Computed values

Crystal  Space group  Case  Theory  Remark  Result
MgCdV2O7  C2  -  evGW0@r2SCAN  -  computed bandgap energy 5.41 eV
rhombohedral BiInO3 (bismuth indate)  R3c, No. 161  -  DFT-PBEsol  -  shear modulus (VRH average) 37.00 GPa; Hill-averaged Young's modulus 99.37 GPa; C11 190.3 GPa; C12 124.7 GPa; C13 62.25 GPa
MgZnSi2Sb3P  P1  +0.8% uniaxial strain along [001]  hybrid DFT (HSE06)  -  distance from silicon to the furthest atom in its first coordination sphere 2.600 Å; mean ε_trans -0.204 %
trigonal Hg2Cd2SeTe3  P3m1, No. 156  -  DFT (r2SCAN)  -  mean atomic volume 33.9 Å³ per atom
monoclinic ZnMg2N2  C2/m, No. 12  -  optB88-vdW  doubtful  directionally averaged hole effective mass (harmonic mean) 0.342 mₑ
monoclinic SnGeO2  P21, No. 4  -  hybrid DFT (HSE06)  -  average distance from Sn to its 3 nearest neighbors 2.180 Å; average distance from Ge to its 3 nearest neighbors 1.930 Å
orthorhombic Zn2Cd2STe3  Amm2, No. 38  -  DFT-PBEsol  -  E_form -0.43 eV atom⁻¹
orthorhombic ZnNiPdCa2  Imm2, No. 44  ε_biax = +3% in the (001) plane  DFT (r2SCAN)  without LO-TO splitting  highest optical phonon frequency at Γ 199 cm-1
rhombohedral MoV2TaSe6  R3, No. 146  under an applied pressure of 5 GPa  TASK  doubtful  computed bandgap energy 0.29 eV
orthorhombic Ga3Mg5Sr2  Amm2, No. 38  -  PET-MAD-S 1.6 (machine-learned potential)  -  shear modulus (VRH average) 18.92 GPa; Hill-averaged Young's modulus 48.33 GPa; max. Γ phonon freq. (computed cell) 276.5 cm-1; Poisson's ratio (Voigt–Reuss–Hill average) 0.277; polycrystalline P-wave velocity 4.306 km/s; aggregate shear-wave velocity VS 2.392 km/s
tetragonal GaScN2  P4/nmm, No. 129  in the unit cell of ScInN2  DFT-PBEsol  -  computed smallest valence-to-conduction band gap at the same k-point 0.600 eV
triclinic In2Bi2SO5  P1, No. 1  -  DFT-PBEsol  -  computed bandgap energy 1.48 eV
tetragonal Cd4MgO5  I-4, No. 82  -  DFT-PBEsol  -  C33 122.0 GPa; C44 35.16 GPa; Poisson's ratio (Voigt–Reuss–Hill average) 0.409; polycrystalline P-wave velocity 4.724 km/s; aggregate shear-wave velocity VS 1.850 km/s; θD^el 252.3 K
trigonal Cd2MgSSe2  P3m1, No. 156  -  DFT-PBEsol  -  C33 118.5 GPa; C44 38.00 GPa; Poisson's ratio (Voigt–Reuss–Hill average) 0.283; polycrystalline P-wave velocity 4.558 km/s; aggregate shear-wave velocity VS 2.505 km/s; θD^el 302.7 K
orthorhombic Ru2LuGeSi  Fmm2, No. 42  -  SevenNet-l3i5 (machine-learned potential)  -  max. Γ phonon freq. (computed cell) 367.3 cm-1
tetragonal PtWZr6  I4/mmm, No. 139  ε_[110] = -2.4%, uniaxial  DFT-PBEsol  -  mean density of states in a window of roughly ±0.2 eV centred on EF 1.070 states/eV per atom; strain energy 5.251 meV per atom; σ (uniaxial, tension positive) -3.527 GPa